First-principles data

We ran DFT (PBE) on ScAlP₂ (P3m1, #156) and found that its lowest zone-centre optic mode frequency (negative when imaginary) is 76.37 cm-1.

We ran PET-OMat-S (machine-learned potential) on Bi₂FeAlO₆ (R3, #146) and found that its lowest zone-centre optic mode frequency (negative when imaginary) is 82.63 cm-1.

We ran PET-OMAD-S (machine-learned potential) on 4H-Ag and found that its lowest zone-centre optic mode frequency (negative when imaginary) is 59.10 cm-1.

We ran PET-OMat-S (machine-learned potential) on SnGe₄S₅ (R3m, #160) and found that its lowest zone-centre optic mode frequency (negative when imaginary) is 41.82 cm-1.

We ran DFT-LDA on δ′-LiAl₃ (-0.75% uniaxial deformation along [111]) and found that its lowest zone-centre optic mode frequency (negative when imaginary) is 218.6 cm-1.

We ran SevenNet-0 (machine-learned potential) on LaTaFe₄Si₄ (C2/m, #12) and found that its lowest zone-centre optic mode frequency (negative when imaginary) is 62.72 cm-1.

When HfZr2Ga (Fm-3m) is calculated with DFT (PBE), the lowest zone-centre optic mode frequency (negative when imaginary) is 109.2 cm-1.

When PbTiO2Se (P4mm) is calculated with DFT (PBEsol), the lowest zone-centre optic mode frequency (negative when imaginary) is 99.15 cm-1.